DFT results

[DFT-LDA] manganese(II) telluride (MnTe) [P6₃/mmc], ε_[112̄0] = -1%, uniaxial (remark: not the ground state): magnetic moment = 1.69 μB/atom
[PW91] Co7 Li1 O8 [R3̄m]: magnetic moment = 0.19 μB/atom
[DFT (PBEsol)] Mn1 S3 Y1 [Pm3̄m]: magnetic moment = 0.73 μB/atom
[PBE+D4+U] C1 Pr3 Zn1 [Pm3̄m], using the Pr₃CdC cell parameters: magnetic moment = 1.38 μB/atom